Computed values

Compound	Symmetry	System	Theory	Result
Cs2Rb3NpO6	C2/m, #12	-	r²SCAN shifted to the HSE06 gap	onset of direct absorption at 1 per μm 4.27 eV; theoretical onset above band gap 1.02 eV; onset of direct absorption at 10 per μm 4.39 eV; direct absorption at 589 nm 0.00 per μm; efficiency of an ideal solar cell 0.5 μm thick by direct absorption 0.2 %
Zr4Al2CN	P-3m1, #164	-	r²SCAN	interband ε2 (0.5 eV) 28; interband ε2 (0.75 eV) 27; interband ε2 (1 eV) 26; interband ε2 (1.25 eV) 24; interband ε2 (1.5 eV) 21; interband ε2 (2 eV) 16
Mg2Ag6Sn	C2/m, #12	tin-119 Mössbauer spectra	r²SCAN	isomer shift against CaSnO3 or SnO2 (Sn) 1.99 mm/s; quadrupole splitting (Sn) -0.59 mm/s; field gradient Vzz (Sn) 6.86 ×10²¹ V/m²; field gradient's asymmetry (Sn) 0.44
Na2Pa2HfSe6	C2/m, #12	-	r²SCAN+rVV10	states at the Fermi level per eV per atom of its element (Pa 6d) 0.36; states at the Fermi level per eV per atom of its element (Pa 5f) 2.26; states at the Fermi level per eV per atom of its element (Hf 5d) 0.84; states at the Fermi level per eV per atom of its element (Se 4p) 0.044
Ti2V2O7	C2/m	-	r²SCAN+U	distance to the next valence band of its spin 0.00 eV
RbCoNbS3	P21/m, #11	-	HSE	theoretical least direct gap 1.17 eV
ScZr3Zn8	R3m, #160	-	r²SCAN	log moment slope with log volume 0.37; hydrostatic bulk modulus 107 GPa
Zr2TiAgC	P4/mmm, #123	-	r²SCAN	field gradient Vzz (Zr) -20.8 ×10²¹ V/m²; field gradient's asymmetry (Zr) 0.09; quadrupole coupling size (Zr) 88.6 MHz; highest NQR line (Zr) 26.5 MHz; field gradient Vzz (Ti) -14.0 ×10²¹ V/m²; field gradient's asymmetry (Ti) 0.00
FeNi5Al6	Cmmm	-	r²SCAN	site moments (Fe) 1.47 μB
MnP4O12	Pbcn, #60	-	r²SCAN+U	mean Bader charge (Mn) 2.16 e; mean Bader charge (P) 3.87 e; mean Bader charge (O) -1.47 e
Ga3Sn	Cmcm, #63	-	r²SCAN	mean Bader charge (Ga) -0.04 e; mean Bader charge (Sn) 0.11 e
CuMn2O5	Cc	-	r²SCAN+U	elastic constant (C46) 1.4 GPa